interstitial H in amorphous In-Ga-Zn oxide (In:Ga:Zn = 2:2:1), 168-atom sample no. 3, Fermi level at the conduction band minimum, against ½H2 by DFT (r2SCAN) (remark: a learned potential made the glass; not checked against measurements) -> min. E_f over sites (charge state +1) -1.23 eV, formation energy E_f at the most favorable site for charge -1, with the -1 state restricted to the hydride 1.06 eV
alpha-quartz SiO₂, B interstitial, lowest-energy configuration for each charge state by hybrid DFT (HSE06) (remark: a doubtful state; not checked against measurements) -> shift of the defect formation energy on -1.5% hydrostatic volume change, q = +3, Fermi level pinned at the valence band maximum -36 meV, shift of the defect formation energy on +1.5% hydrostatic volume change, q = +3, Fermi level pinned at the valence band maximum 53 meV, formation enthalpy change of the defect in charge state +3 with -2% equibiaxial strain in the (001) plane, Fermi energy at the valence-band edge -104 meV, E_form(ε = -1%) − E_form(ε = 0), uniaxial σ ∥ [100], q = +3, E_F = E_V, lowest-energy orientation -27 meV, E_form(ε = +1%) − E_form(ε = 0), uniaxial σ ∥ [100], q = +3, E_F = E_V, lowest-energy orientation 64 meV
non-crystalline InGaZnO₄, Ga atom (bonded to 4 O at 1.80 to 1.91 Å), defect-free, melt-quenched sample 8 by LAK on r2SCAN geometries (remark: such values missed their lab check; a learned potential made the glass; the sign means little, as η is near 1) -> C_Q(⁷¹Ga) -16.3 MHz
4H-SiC, Ca interstitial, minimum-energy geometry along the jump path by DFT-PBEsol (remark: a rival form or path lies close; not checked against measurements) -> algebraically smallest eigenvalue of P_ij, the elastic dipole tensor, in the +2 charge state with E_F at the valence-band edge (positive if the crystal expands) 17.3 eV, middle principal elastic dipole moment at charge +2, Fermi level at VBM (sign convention: positive expands the crystal) 31.3 eV, highest elastic dipole principal value for the defect with charge +2, Fermi level at the top of the valence band (expansion positive) 31.3 eV